crystal, space group, method, result
CdHfZn, I4mm, HSE06, elastic constant C13 64.01 GPa; elastic constant C33 123.8 GPa; elastic constant C44 64.23 GPa; Poisson's ratio (Hill average) 0.279; longitudinal speed of sound in a polycrystal 3.785 km/s; transverse speed of sound in a polycrystal 2.096 km/s
tetragonal Al2InP2Sb, "I-4m2, #119", LDA, elastic constant C13 52.89 GPa; elastic constant C33 103.7 GPa; elastic constant C44 48.20 GPa; Poisson's ratio (Hill average) 0.272; Vickers hardness (empirical estimate) 5.701 GPa; longitudinal speed of sound in a polycrystal 5.468 km/s
tetragonal InCd2AgS4, "I-42m, #121", LDA, elastic constant C13 59.30 GPa; elastic constant C33 79.41 GPa; elastic constant C44 25.34 GPa; Poisson's ratio (Hill average) 0.378; longitudinal speed of sound in a polycrystal 4.225 km/s; transverse speed of sound in a polycrystal 1.869 km/s
Rb6Au4BrCl, I4/mmm, HSE06, elastic constant C13 6.64 GPa; elastic constant C33 27.93 GPa; elastic constant C44 6.14 GPa; Poisson's ratio (Hill average) 0.259; longitudinal speed of sound in a polycrystal 2.069 km/s; transverse speed of sound in a polycrystal 1.180 km/s
MgHfZn, I4mm, PBEsol, elastic constant C13 56.89 GPa; elastic constant C33 110.9 GPa; elastic constant C44 71.30 GPa; Drude plasma energy (mean over directions) 4.405 eV; Drude plasma energy (in the basal plane) 5.096 eV; Drude plasma energy (along c) 2.505 eV
rhombohedral TlCaSCl, "R3m, #160", LDA, elastic constant C13 27.85 GPa; elastic constant C33 55.16 GPa; elastic constant C44 17.27 GPa; Poisson's ratio (Hill average) 0.310
tetragonal ordered AgGa0.5Al0.5S2, "I-4, #82", r2SCAN, elastic constant C13 61.05 GPa; elastic constant C33 81.59 GPa; elastic constant C44 24.49 GPa; Poisson's ratio (Hill average) 0.366; longitudinal speed of sound in a polycrystal 4.768 km/s; transverse speed of sound in a polycrystal 2.192 km/s
rhombohedral ordered Cd0.5Hg0.25Zn0.25S, "R3m, #160", PBEsol, elastic constant C13 46.43 GPa; elastic constant C33 110.4 GPa; elastic constant C44 16.81 GPa; Poisson's ratio (Hill average) 0.363; longitudinal speed of sound in a polycrystal 4.036 km/s; transverse speed of sound in a polycrystal 1.874 km/s